formula & system & method & remark & result \\
\hline
first transition state in the aqueous cleavage of the Si-C bond of SiF3-CH3 (a cluster model of a low-k organosilicate) by HF & 1 further explicit water, etchant at 1 mol/L, associative path; at this point: Si-F forms and H transfer & ωB97M-V/SMD//B3LYP-D4 & - & Si-C WBO (bond to leaving group) 0.82; net atomic charge of the silicon centre from intrinsic atomic orbitals 1.97 e; q_IAO(leaving C) -0.94 e; Wiberg bond order of the Si–F bond being formed 0.27 \\
transition state in the aqueous cleavage of the Si-C bond of Si(OH)3-CH2SiH3 (a cluster model of SiC or SiCO) by water & 2 further explicit waters, in pure water, direct path with no adduct; at this point: Si-O forms, Si-C breaks and H transfer & ωB97M-V/SMD//B3LYP-D4 & - & Si-C WBO (bond to leaving group) 0.17; net atomic charge of the silicon centre from intrinsic atomic orbitals 1.91 e; q_IAO(leaving C) -1.23 e; Wiberg bond order of the Si–O bond being formed 0.67 \\
the second transition state in the aqueous oxidation of the Si-C bond of Si(OH)3-CH2SiH3 (a cluster model of SiC or SiCO) by H2O2 with F⁻ & 3 further explicit waters, etchant at 1 mol/L, its parts already together, multistep oxidation; at this point: C-O forms, Si-C breaks, O-O breaks and H transfer & ωB97M-V/SMD//B3LYP-D4 & - & Si-C WBO (bond to leaving group) 0.49; net atomic charge of the silicon centre from intrinsic atomic orbitals 1.79 e; q_IAO(leaving C) -1.00 e \\
first transition state (TS1) for HF₂⁻ attack on Si(NH₂)₃-CH₂SiH₃ (a cluster representing SiCN) leading to Si–C bond rupture in water & 3 further explicit waters, etchant at 1 mol/L, associative path; at this point: Si-F forms & ωB97M-V/SMD//B3LYP-D4 & - & Si-C WBO (bond to leaving group) 0.77; net atomic charge of the silicon centre from intrinsic atomic orbitals 1.67 e; q_IAO(leaving C) -1.11 e; Wiberg bond order of the Si–F bond being formed 0.16 \\
the intermediate in the aqueous cleavage of the Si-C bond of SiF3-CH3 (a cluster model of a low-k organosilicate) by F⁻ & 2 further explicit waters, etchant at 1 mol/L, associative path; at this point: adduct & ωB97M-V/SMD//B3LYP-D4 & - & Si-C WBO (bond to leaving group) 0.78; net atomic charge of the silicon centre from intrinsic atomic orbitals 1.96 e; q_IAO(leaving C) -0.95 e \\
first transition state in the aqueous cleavage of the Si-C bond of Si(OH)3-CH3 (a cluster model of a low-k organosilicate) by OH⁻ & 3 further explicit waters, etchant at 1 mol/L, associative path; at this point: Si-O forms & ωB97M-V/SMD//B3LYP-D4 & - & Si-C WBO (bond to leaving group) 0.78; net atomic charge of the silicon centre from intrinsic atomic orbitals 1.80 e; q_IAO(leaving C) -0.93 e; Wiberg bond order of the Si–O bond being formed 0.20 \\
the first intermediate in the aqueous cleavage of the Si-C bond of SiF3-CH2SiH3 (a cluster model of SiC or SiCO) by F⁻ & 3 further explicit waters, etchant at 1 mol/L, associative path; at this point: adduct & ωB97M-V/SMD//B3LYP-D4 & - & Si-C WBO (bond to leaving group) 0.77; net atomic charge of the silicon centre from intrinsic atomic orbitals 1.94 e; q_IAO(leaving C) -1.13 e \\
first transition state in the aqueous cleavage of the Si-C bond of Si(OH)3-CH2SiH3 (a cluster model of SiC or SiCO) by F⁻ & 6 further explicit waters, etchant at 1 mol/L, associative path; at this point: Si-F forms & ωB97M-V/SMD//B3LYP-D4 & - & Si-C WBO (bond to leaving group) 0.77; net atomic charge of the silicon centre from intrinsic atomic orbitals 1.80 e; q_IAO(leaving C) -1.12 e; Wiberg bond order of the Si–F bond being formed 0.21 \\
the intermediate in the aqueous cleavage of the Si-C bond of Si(OH)3-CH2SiH3 (a cluster model of SiC or SiCO) by OH⁻ & 2 further explicit waters, etchant at 1 mol/L, associative path; at this point: adduct & ωB97M-V/SMD//B3LYP-D4 & - & Si-C WBO (bond to leaving group) 0.71; net atomic charge of the silicon centre from intrinsic atomic orbitals 1.77 e; q_IAO(leaving C) -1.11 e \\
first transition state in the aqueous cleavage of the Si-C bond of Si(OH)F2-CH3 (a cluster model of a low-k organosilicate) by HF & 3 further explicit waters, etchant at 1 mol/L, associative path; at this point: Si-F forms and 2 H transfers & ωB97M-V/SMD//B3LYP-D4 & - & Si-C WBO (bond to leaving group) 0.81; net atomic charge of the silicon centre from intrinsic atomic orbitals 1.91 e; q_IAO(leaving C) -0.93 e; Wiberg bond order of the Si–F bond being formed 0.21 \\
second transition state in the aqueous cleavage of the Si-C bond of Si(CH3)3-CH3 (a cluster model of a low-k organosilicate) by HF & 3 further explicit waters, etchant at 1 mol/L, direct path with no adduct; at this point: Si-F forms and Si-C breaks & ωB97M-V/SMD//B3LYP-D4 & - & Si-C WBO (bond to leaving group) 0.12; net atomic charge of the silicon centre from intrinsic atomic orbitals 1.57 e; q_IAO(leaving C) -0.63 e; Wiberg bond order of the Si–F bond being formed 0.05 \\
intermediate in the aqueous cleavage of the Si-C bond of Si(OSiH3)3-CH3 (a cluster model of a low-k organosilicate) by water (helped by ethylenediamine) & 3 further explicit waters, etchant at 1 mol/L, associative path; at this point: adduct & ωB97M-V/SMD//B3LYP-D4 & - & Si-C WBO (bond to leaving group) 0.77; net atomic charge of the silicon centre from intrinsic atomic orbitals 1.74 e; q_IAO(leaving C) -0.91 e \\
third transition state in the aqueous cleavage of the Si-C bond of SiF3-CH3 (a cluster model of a low-k organosilicate) by HF & 6 further explicit waters, etchant at 1 mol/L, associative path; at this point: Si-C breaks and H transfer & ωB97M-V/SMD//B3LYP-D4 & - & Si-C WBO (bond to leaving group) 0.38; net atomic charge of the silicon centre from intrinsic atomic orbitals 1.96 e; q_IAO(leaving C) -0.94 e \\
intermediate in the aqueous cleavage of the Si-C bond of Si(OSiH3)(OH)2-CH3 (a cluster model of a low-k organosilicate) by HF2⁻ & 3 further explicit waters, etchant at 1 mol/L, associative path; at this point: adduct & ωB97M-V/SMD//B3LYP-D4 & - & Si-C WBO (bond to leaving group) 0.78; net atomic charge of the silicon centre from intrinsic atomic orbitals 1.83 e; q_IAO(leaving C) -0.93 e; WBI of the newly formed Si–F bond 0.50 \\
the second transition state in the aqueous cleavage of the Si-C bond of Si(OSiH3)2(OH)-CH3 (a cluster model of a low-k organosilicate) by acid hydrolysis with H3O⁺ & 3 further explicit waters, etchant at 1 mol/L, dissociative path; at this point: Si-C forms and H transfer & ωB97M-V/SMD//B3LYP-D4 & - & Si-C WBO (bond to leaving group) 0.12; net atomic charge of the silicon centre from intrinsic atomic orbitals 1.98 e; q_IAO(leaving C) -0.65 e \\
second transition state in the aqueous cleavage of the Si-C bond of SiF3-CH3 (a cluster model of a low-k organosilicate) by HF2⁻ & 6 further explicit waters, etchant at 1 mol/L, associative path; at this point: Si-F forms and H transfer & ωB97M-V/SMD//B3LYP-D4 & - & Si-C WBO (bond to leaving group) 0.75; net atomic charge of the silicon centre from intrinsic atomic orbitals 1.92 e; q_IAO(leaving C) -0.94 e; Wiberg bond order of the Si–F bond being formed 0.15 \\
intermediate in the aqueous cleavage of the Si-C bond of Si(OH)3-CH3 (a cluster model of a low-k organosilicate) by HF2⁻ & 3 further explicit waters, etchant at 1 mol/L, associative path; at this point: adduct & ωB97M-V/SMD//B3LYP-D4 & - & Si-C WBO (bond to leaving group) 0.78; net atomic charge of the silicon centre from intrinsic atomic orbitals 1.81 e; q_IAO(leaving C) -0.92 e; WBI of the newly formed Si–F bond 0.44 \\
the second transition state in the aqueous cleavage of the Si-C bond of Si(OSiH3)(OH)2-CH3 (a cluster model of a low-k organosilicate) by water & 3 further explicit waters, in pure water, associative path; at this point: 2 H transfers & ωB97M-V/SMD//B3LYP-D4 & - & Si-C WBO (bond to leaving group) 0.78; net atomic charge of the silicon centre from intrinsic atomic orbitals 1.78 e; q_IAO(leaving C) -0.92 e \\
the first transition state in the aqueous cleavage of the Si-C bond of Si(OH)3-C≡CH (a cluster model of a low-k film, as made or after a plasma) by F⁻ & 3 further explicit waters, etchant at 1 mol/L, associative path; at this point: Si-F forms & ωB97M-V/SMD//B3LYP-D4 & - & Si-C WBO (bond to leaving group) 0.71; net atomic charge of the silicon centre from intrinsic atomic orbitals 1.78 e; q_IAO(leaving C) -0.45 e; Wiberg bond order of the Si–F bond being formed 0.21 \\
first transition state in the aqueous cleavage of the Si-C bond of Si(OH)2F-CH3 (a cluster model of a low-k organosilicate) by F⁻ & 3 further explicit waters, etchant at 1 mol/L, associative path; at this point: Si-F forms & ωB97M-V/SMD//B3LYP-D4 & - & Si-C WBO (bond to leaving group) 0.78; net atomic charge of the silicon centre from intrinsic atomic orbitals 1.87 e; q_IAO(leaving C) -0.94 e; Wiberg bond order of the Si–F bond being formed 0.17 \\
second transition state in the aqueous cleavage of the Si-C bond of Si(OSiH3)3-CH3 (a cluster model of a low-k organosilicate) by water & 3 further explicit waters, in pure water, associative path; at this point: Si-C breaks and H transfer & ωB97M-V/SMD//B3LYP-D4 & - & Si-C WBO (bond to leaving group) 0.44; net atomic charge of the silicon centre from intrinsic atomic orbitals 1.81 e; q_IAO(leaving C) -0.87 e \\
the second transition state in the aqueous cleavage of the Si-C bond of SiF3-CH3 (a cluster model of a low-k organosilicate) by F⁻ & 1 further explicit water, etchant at 1 mol/L, associative path; at this point: Si-O forms & ωB97M-V/SMD//B3LYP-D4 & the vibrations don't confirm a saddle & Si-C WBO (bond to leaving group) 0.74; net atomic charge of the silicon centre from intrinsic atomic orbitals 1.92 e; q_IAO(leaving C) -0.93 e; Wiberg bond order of the Si–O bond being formed 0.15 \\
aqueous Si(CH2SiH3)2(OH)-CH2SiH3 & before any attack on the bond shown by the dash & ωB97M-V/SMD//B3LYP-D4 & - & Si-C WBO (bond to leaving group) 0.80; net atomic charge of the silicon centre from intrinsic atomic orbitals 1.58 e; q_IAO(leaving C) -1.10 e; highest occupied MO energy -10.087 eV; energy of the lowest unoccupied molecular orbital (which may be diffuse) 0.950 eV \\
second transition state in the aqueous cleavage of the Si-C bond of Si(OH)3-CH2Cl (a cluster model of a low-k film, as made or after a plasma) by F⁻ & 3 further explicit waters, etchant at 1 mol/L, associative path; at this point: Si-C breaks and H transfer & ωB97M-V/SMD//B3LYP-D4 & - & Si-C WBO (bond to leaving group) 0.14; net atomic charge of the silicon centre from intrinsic atomic orbitals 1.96 e; q_IAO(leaving C) -0.79 e \\
first transition state in the aqueous cleavage of the Si-C bond of SiF3-CH3 (a cluster model of a low-k organosilicate) by HF2⁻ & 1 further explicit water, etchant at 1 mol/L, associative path; at this point: Si-F forms and H transfer & ωB97M-V/SMD//B3LYP-D4 & - & Si-C WBO (bond to leaving group) 0.84; net atomic charge of the silicon centre from intrinsic atomic orbitals 1.99 e; q_IAO(leaving C) -0.95 e; Wiberg bond order of the Si–F bond being formed 0.13 \\
second transition state in the aqueous cleavage of the Si-C bond of Si(OH)3-CH3 (a cluster model of a low-k organosilicate) by two HF & 3 further explicit waters, etchant at 1 mol/L, its parts already together, associative path; at this point: Si-C breaks and 2 H transfers & ωB97M-V/SMD//B3LYP-D4 & - & Si-C WBO (bond to leaving group) 0.42; net atomic charge of the silicon centre from intrinsic atomic orbitals 1.89 e; q_IAO(leaving C) -0.88 e \\
transition state in the aqueous cleavage of the Si-C bond of Si(OH)2F-CH3 (a cluster model of a low-k organosilicate) by HF2⁻ & 3 further explicit waters, etchant at 1 mol/L, direct path with no adduct; at this point: Si-F forms, Si-C breaks and H transfer & ωB97M-V/SMD//B3LYP-D4 & - & Si-C WBO (bond to leaving group) 0.42; net atomic charge of the silicon centre from intrinsic atomic orbitals 1.93 e; q_IAO(leaving C) -0.88 e; Wiberg bond order of the Si–F bond being formed 0.50 \\
first transition state in the aqueous cleavage of the Si-C bond of Si(OSiH3)3-CH3 (a cluster model of a low-k organosilicate) by two HF & 3 further explicit waters, etchant at 1 mol/L, its parts already together, associative path; at this point: Si-F forms and H transfer & ωB97M-V/SMD//B3LYP-D4 & - & Si-C WBO (bond to leaving group) 0.82; net atomic charge of the silicon centre from intrinsic atomic orbitals 1.78 e; q_IAO(leaving C) -0.91 e; Wiberg bond order of the Si–F bond being formed 0.24 \\
second transition state in the aqueous cleavage of the Si-C bond of Si(OH)3-CH3 (a cluster model of a low-k organosilicate) by OH⁻ with N(CH3)4⁺ & 3 further explicit waters, etchant at 1 mol/L, its parts already together, associative path; at this point: Si-C breaks and H transfer & ωB97M-V/SMD//B3LYP-D4 & - & Si-C WBO (bond to leaving group) 0.18; net atomic charge of the silicon centre from intrinsic atomic orbitals 1.88 e; q_IAO(leaving C) -1.08 e \\
second transition state in the aqueous cleavage of the Si-C bond of Si(OH)3-CH3 (a cluster model of a low-k organosilicate) by HF & 3 further explicit waters, etchant at 1 mol/L, associative path; at this point: Si-C breaks and 2 H transfers & ωB97M-V/SMD//B3LYP-D4 & - & Si-C WBO (bond to leaving group) 0.40; net atomic charge of the silicon centre from intrinsic atomic orbitals 1.88 e; q_IAO(leaving C) -0.94 e \\
second intermediate in the aqueous cleavage of the Si-C bond of SiF3-CH3 (a cluster model of a low-k organosilicate) by HF2⁻ & 2 further explicit waters, etchant at 1 mol/L, associative path; at this point: adduct & ωB97M-V/SMD//B3LYP-D4 & - & Si-C WBO (bond to leaving group) 0.70; net atomic charge of the silicon centre from intrinsic atomic orbitals 1.90 e; q_IAO(leaving C) -0.93 e \\
second transition state in the aqueous cleavage of the Si-C bond of Si(OH)F2-CH3 (a cluster model of a low-k organosilicate) by HF & 3 further explicit waters, etchant at 1 mol/L, associative path; at this point: Si-C breaks and 2 H transfers & ωB97M-V/SMD//B3LYP-D4 & - & Si-C WBO (bond to leaving group) 0.44; net atomic charge of the silicon centre from intrinsic atomic orbitals 1.98 e; q_IAO(leaving C) -0.88 e \\